HSE06 hybrid DFT predicts that a regular As–As bond with an extra S near the interface of As-terminated In₀.₅Ga₀.₅As(001) capped by Al₂O₃ (1.2 Å into the In0.5Ga0.5As from interface 1, the upper As-terminated (001) face of In0.5Ga0.5As against Al2O3) (remark: one site in one model; shallow levels aren't counted; the passivant doesn't stay bonded at the defect; includes a wider rearrangement of the stack) has an equilibrium trap charge state with the Fermi level at Ev of In₀.₅Ga₀.₅As of 1 e and a stable charge state at the CBM of In₀.₅Ga₀.₅As of 0.00 e.